HSE06 predicts that the neutral point defect Va$_\text{Se}$ (site 2 of 2) in tetragonal Sc$_4$Se$_3$Si [I4/mmm] (32 atoms/cell) has a D(E) averaged from about 0.4 eV below to about 0.4 eV above E$_F$ of 0.342 states/eV per atom.

HSE06 gives a (001) slab of CaF$_6$Ti (≈8 Å thick, F → Cl substitution at the outermost F sites) a calculated VBM–CBM gap of 4.84 eV.

r2SCAN gives the neutral point defect Ar$_\text{i}$ in rhombohedral Ba$_3$FeO$_4$ [R-3c] (32 atoms/cell) a net magnetic moment of the simulation cell (spin only) of 16 μ_B and a largest single-site spin moment (m$_{max}$) of 3.229 μ_B.

PBEsol gives Co2PtSi2 [P4/mbm] a D(E) averaged from about 0.2 eV below to about 0.2 eV above E$_F$ of 0.589 states/eV per atom, a Hill-averaged shear modulus G$_H$ of 88.46 GPa, a Hill-averaged Young's modulus of 236.9 GPa, a single-crystal elastic constant C11 of 377.1 GPa, a single-crystal elastic constant C12 of 209.0 GPa and a single-crystal elastic constant C13 of 152.5 GPa.

LDA predicts that tetragonal Ba$_4$BrSbTe$_2$(100) [I4/mmm] (film 3.4 angstroms in thickness) has a VBM depth below vacuum of 3.37 eV.

PBEsol predicts that trigonal GeHgSe(11-20) [P3m1] (film 7.9 angstroms in thickness) has an average nearest-neighbor distance ⟨d$_{NN}$⟩ of 2.623 Å, a film thickness t from the outermost nuclear positions of 6.455 Å and a shortest interatomic distance of 2.508 Å.

vdW-DF-C09 predicts that the neutral point defect Va$_\text{V}$ in monoclinic O$_6$Ta$_2$V [C2/m] (36 atoms/cell) (remark: doubtful) has a calculated maximum gap around the Fermi energy of 2.362 eV.

PBEsol gives rhombohedral IrSr$_2$Zn(11-20) [R3m] (film 19.5 angstroms in thickness) an E$_{surf}$ of 0.77 J/m².